{"compound": "La6MoO12", "space_group": "R-3", "system": "-0.75% biaxial strain in the (10-10) plane", "method": "r2SCAN", "volume [Å³ per atom]": 15.9}
{"compound": "Co₄MnFe₃", "space_group": "#229", "method": "HSE06", "density of states within about 0.4 eV of the Fermi level [states/eV per atom]": 0.164, "spin polarisation near the Fermi level [%]": 17.19, "shear modulus (Hill average) [GPa]": 122.7, "Young's modulus (Hill average) [GPa]": 292.8, "highest zone-centre vibration of the computed cell [cm⁻¹]": 320.0, "largest spin moment on one atom [μB]": 3.653}
{"compound": "ordered CdSe₀.₂₅Te₀.₇₅", "space_group": "#65", "system": "on the lattice of Ca4SeTe3", "method": "r²SCAN+SOC", "density of states within about 0.2 eV of the Fermi level [states/eV per atom]": 0.406}
{"compound": "Lu₃GaAlN₅", "space_group": "#107", "method": "MS-B86bl", "volume [Å³ per atom]": 12.2}
{"compound": "Pb₂Zn₂S₃Te", "space_group": "#6", "method": "PBEsol", "mean electron effective mass [electron masses]": 0.41}
{"compound": "Pb₃HgTe₄", "space_group": "#6", "method": "r2SCAN", "mean distance from the Pb site to its 4 nearest neighbours [Å]": 3.164}
{"compound": "MgSc2Co2", "space_group": "Immm", "system": "at 1.5 GPa", "method": "LDA", "density of states within about 0.2 eV of the Fermi level [states/eV per atom]": 0.697}
{"compound": "LaAg₄Si₂", "space_group": "#139", "method": "HSE06", "formation energy [eV per atom]": 0.01}